Simulation summary

Na₃Pt₁₀Si₅ (R32) by r²SCAN -> D(EF) 0.35 per eV per atom
CsNdCdTe₃ (Cmcm) by r2SCAN+rVV10 -> B/G 1.58, longitudinal acoustic velocity 2.61 km s⁻¹, transverse speed of sound 1.53 km s⁻¹, average sound velocity 1.69 km s⁻¹, Debye characteristic temperature 150 K, minimum phonon thermal conductivity 0.28 W/m·K
Mg2Au3Al (Cmmm) by r²SCAN -> mean Bader charge on magnesium atoms 1.62 e, mean Bader charge on gold atoms -1.69 e, mean Bader charge on aluminum atoms 1.81 e
MoFeRh₆ (P4/mmm) by r²SCAN -> mean Bader charge on molybdenum atoms 1.07 e, mean Bader charge on iron atoms 0.77 e, mean Bader charge on rhodium atoms -0.31 e